Simulation summary

| crystal | space group | system | functional | small-strain shear modulus [GPa] |
|---|---|---|---|---|
| AlMo3 | #223 | Cr3Si-type phase, under pure shear stress on (011) along [100] | r²SCAN | 112 |
| ruthenium | #194 | pure shear stress on the (0001) plane in the [2-1-10] direction | r²SCAN | 199 |
| Ti2AlC | P63/mmc | MAX-phase structure, in shear on (0001) along [1-100], other stresses relaxed | r²SCAN | 119 |
| vanadium trialuminide | #139 | D0₂₂-type, [010] shear on (001), only the resolved shear stress nonzero | r²SCAN | 116 |